First-principles data

Compound & Symmetry & Case & Method & Remark & Result \\
\hline
ZrN & No. 225 & one C atom captured by the N monovacancy, C next to 6 Zr, including the vacancy's formation, C taken from diamond, removed N referred to the pure element & RPBE on rescaled r²SCAN geometries & not checked against measurements & solution energy E$_{sol}$ excluding zero-point energy 0.92 eV \\
Ni & No. 225 & one oxygen atom captured by a single vacancy, ferromagnetic, O next to 4 Ni, including the vacancy's formation, O taken from H2O with release of H2 & PBEsol on rescaled RPBE geometries & not checked against measurements & solution energy E$_{sol}$ excluding zero-point energy 3.41 eV; E$_{sol}$ incl. RPBE ZPE 3.17 eV \\
organosilicate glass (SiCOH) with CH2 as a quarter of its bridges (modelled as Si32C16O48H32) & - & one triplet O2 molecule, at one cell's lowest site, centred 3.05 Å from the nearest atom of the undisturbed glass, closest contact O to H 2.65 Å & PBE0-D3(BJ) on r²SCAN+rVV10 geometries & not checked against measurements; the glass is a bond-switching model; the search can miss sites where the gas takes an electron or reacts & incorporation energy relative to the isolated gas species (negative if bound) -0.22 eV \\
one additional In atom in a low-density amorphous SiO$_2$ network & - & charge +1, Fermi level at mid-gap, mean over cells' lowest sites & r2SCAN meta-GGA & not checked against measurements; the glass is a bond-switching model & incorporation energy with respect to bulk In 0.50 eV; formation energy with μ_In set to the energy of an isolated In atom -1.90 eV \\
Ir & No. 225 & O$_{\mathrm{i}}$, most stable site, O next to 4 Ir, O taken from O2 gas & RPBE on rescaled r²SCAN geometries & the same calculation in r2SCAN missed its lab check on heats of solution & solution energy E$_{sol}$ excluding zero-point energy 2.59 eV; zero-point-corrected dissolution energy (zero-point term from r²SCAN) 2.66 eV \\
an extra Ga atom in borosilicate glass with four B to 15 Si & - & charge 0, mean over cells' lowest sites & r²SCAN+rVV10 on r²SCAN geometries & not checked against measurements; the glass is a bond-switching model & incorporation energy with respect to bulk Ga 2.35 eV; formation energy with μ_Ga set to the energy of an isolated Ga atom -0.68 eV \\
Mo$_2$C & No. 60 & Ni$_{\mathrm{Mo}}$ & r2SCAN meta-GGA & not checked against measurements & heat of solution of nickel (references: bulk Ni and bulk Mo) 1.14 eV \\
Ti$_3$SiC$_2$ & No. 194 & Co$_{\mathrm{C}}$ & optB86b-vdW on r²SCAN geometries & not checked against measurements & defect formation energy of dissolved Co, carbon chemical potential from diamond, Co from its bulk 4.35 eV \\
TiRu & No. 221 & Cu$_{\mathrm{Ru}}$ & PBEsol on r²SCAN geometries & not checked against measurements & heat of solution of copper (references: bulk Cu and bulk Ru) 1.60 eV \\
Si-rich a-SiN:H with 13 at.% H (Si$_{52}$N$_{56}$H$_{16}$ model) & - & one H2O molecule, at one cell's lowest site, centred 1.98 Å from the nearest atom of the undisturbed glass, closest contact H to H 1.79 Å & PBE0-D3(BJ) on r²SCAN+rVV10 geometries & not checked against measurements; the glass is a bond-switching model; for the intact gas, which may also react with the glass & incorporation energy relative to the isolated gas species (negative if bound) -0.34 eV \\
an extra Cu atom in amorphous TeO2 & - & charge -1, Fermi level at mid-gap, mean over cells' lowest sites & HSE06 on r²SCAN geometries & not checked against measurements; a learned potential made the glass & formation energy with μ_Cu set to the energy of an isolated Cu atom -2.00 eV \\
added Rb atom in organosilicate glass (SiCOH), methyl-to-silicon ratio 2:3 & - & charge +1, Fermi level at mid-gap, mean over cells' lowest sites & HSE06 on r²SCAN geometries & not checked against measurements; the glass is a bond-switching model & formation energy with μ_Rb set to the energy of an isolated Rb atom -2.82 eV \\
Re & P63/mmc & Cu on Re's site & optB86b-vdW on r²SCAN geometries & not checked against measurements & E$_{sol}$(Cu) vs. bulk Cu 0.79 eV \\
Be dissolved interstitially in a-SiCN:H with 39% H & - & charge +2, Fermi level at mid-gap, mean over cells' lowest sites & r2SCAN meta-GGA & not checked against measurements; the glass is a bond-switching model; the glass settled further in some cells & incorporation energy with respect to bulk Be 2.01 eV; formation energy with μ_Be set to the energy of an isolated Be atom -1.79 eV \\
HfB2 & P6/mmm & Cu on Hf's site, rich limits set by the pure elements or spontaneous vacancies, ignoring other compounds & optB86b-vdW on r²SCAN geometries & not checked against measurements; may not be converged with the cell's size & heat of solution of bulk copper at the Hf-rich limit 4.78 eV; heat of solution of bulk copper at the B-rich limit 1.66 eV \\
silicon oxycarbide (amorphous, 9 at% C, 0 at% H, model formula Si$_{42}$C$_{10}$O$_{64}$) & - & one N2 molecule, at one cell's lowest site, centred 3.45 Å from the nearest atom of the undisturbed glass, closest contact N to O 3.27 Å & PBE0-D3(BJ) on r²SCAN+rVV10 geometries & not checked against measurements; the glass is a bond-switching model; for the intact gas, which may also react with the glass & incorporation energy relative to the isolated gas species (negative if bound) -0.33 eV \\
Co & No. 194 & H$_{\mathrm{i}}$, ferromagnetic, most stable site, H next to 6 Co, H taken from H2 gas & r²SCAN on rescaled RPBE geometries & this functional tends to overestimate metals' moments & solution energy E$_{sol}$ excluding zero-point energy 0.15 eV; E$_{sol}$ incl. RPBE ZPE 0.18 eV \\
WC & No. 187 & Ru$_{\mathrm{W}}$ & PBEsol on r²SCAN geometries & not checked against measurements & heat of solution of ruthenium (references: bulk Ru and bulk W) 1.18 eV \\
FSG (SiOF) with 7 at.% F (modeled as Si$_{36}$F$_8$O$_{68}$) & - & one He atom, at one cell's lowest site, centred 3.17 Å from the nearest atom of the undisturbed glass, closest contact He to O 3.18 Å & PBE0-D3(BJ) on r²SCAN+rVV10 geometries & not checked against measurements; the glass is a bond-switching model & incorporation energy relative to the isolated gas species (negative if bound) -0.05 eV \\
NbB2 & P6/mmm & Cu on B's site & PBEsol on r²SCAN geometries & not checked against measurements & heat of solution of copper (references: bulk Cu and bulk B) 1.40 eV \\
borosilicate glass with four B to 15 Si (modelled as Si30B8O72) & - & one Ar atom, at one cell's lowest site, centred 3.22 Å from the nearest atom of the undisturbed glass, closest contact Ar to O 3.27 Å & rev-vdW-DF2 on r²SCAN+rVV10 geometries & not checked against measurements; the glass is a bond-switching model & incorporation energy relative to the isolated gas species (negative if bound) -0.24 eV \\
NiAl & Pm-3m & interstitial N, most stable site, N taken from N2 gas & RPBE on rescaled r²SCAN geometries & not checked against measurements & solution energy E$_{sol}$ excluding zero-point energy 1.85 eV; zero-point-corrected dissolution energy (zero-point term from r²SCAN) 1.87 eV \\
interstitial Cu atom in a-SiOₓ (x = 1.75) & - & charge -1, Fermi level at mid-gap, mean over cells' lowest sites & r²SCAN+rVV10 on r²SCAN geometries & not checked against measurements; the glass is a bond-switching model & incorporation energy with respect to bulk Cu 3.75 eV; formation energy with μ_Cu set to the energy of an isolated Cu atom -0.39 eV \\
single interstitial Ir atom in a-Al$_2$O$_3$ & - & charge +1, Fermi level at mid-gap, mean over cells' lowest sites & r²SCAN+rVV10 on r²SCAN geometries & not checked against measurements; a learned potential made the glass; the glass settled further in some cells & incorporation energy with respect to bulk Ir 4.02 eV; formation energy with μ_Ir set to the energy of an isolated Ir atom -3.56 eV \\
Ru & No. 194 & Ag$_{\mathrm{Ru}}$ & RPBE on r²SCAN geometries & not checked against measurements & E$_{sol}$(Ag) vs. bulk Ag 1.93 eV \\
extra Sb atom in organosilicate glass (SiCOH) with one methyl group to each Si & - & charge +2, Fermi level at mid-gap, mean over cells' lowest sites & DD-PBE0 on r²SCAN geometries & not checked against measurements; the glass is a bond-switching model & formation energy with μ_Sb set to the energy of an isolated Sb atom 2.84 eV \\
amorphous SiCN:H with a hydrogen content of 21 at.% (simulation cell Si$_{46}$N$_{32}$C$_{26}$H$_{28}$) & - & one Kr atom, at one cell's lowest site, centred 2.22 Å from the nearest atom of the undisturbed glass, closest contact Kr to H 2.28 Å & rev-vdW-DF2 on r²SCAN+rVV10 geometries & not checked against measurements; the glass is a bond-switching model & incorporation energy relative to the isolated gas species (negative if bound) 0.43 eV \\
amorphous SiOCN with 11% H (modelled as Si40O40N18C10H14) & - & one H2O molecule, at one cell's lowest site, centred 2.21 Å from the nearest atom of the undisturbed glass, closest contact H to O 1.85 Å & r²SCAN on r²SCAN+rVV10 geometries & not checked against measurements; the glass is a bond-switching model; for the intact gas, which may also react with the glass & incorporation energy relative to the isolated gas species (negative if bound) -0.60 eV \\
TiAlN2 & I41/amd & Co on Ti's site, an ordered alloy & r2SCAN meta-GGA & not checked against measurements & heat of solution of cobalt (references: bulk Co and bulk Ti) 3.19 eV \\
RuAl & Pm-3m & Ta on Al's site, rich limits set by the pure elements or spontaneous vacancies, ignoring other compounds & RPBE on r²SCAN geometries & not checked against measurements & heat of solution of bulk tantalum at the Ru-rich limit -1.73 eV; heat of solution of bulk tantalum at the Al-rich limit -0.46 eV \\
Si$_{27}$C$_{18}$O$_{45}$H$_{54}$ model of organosilicate glass (SiCOH) with a methyl-to-silicon ratio of 2:3 & - & one HF molecule, at one cell's lowest site, centred 2.37 Å from the nearest atom of the undisturbed glass, closest contact H to O 1.61 Å & r²SCAN on r²SCAN+rVV10 geometries & not checked against measurements; the glass is a bond-switching model & incorporation energy relative to the isolated gas species (negative if bound) -0.45 eV \\
HfN & No. 225 & Al$_{\mathrm{Hf}}$, rich limits set by the pure elements or spontaneous vacancies, ignoring other compounds & optB86b-vdW on r²SCAN geometries & not checked against measurements & heat of solution of bulk aluminum at the Hf-rich limit 1.79 eV; heat of solution of bulk aluminum at the N-rich limit 0.13 eV \\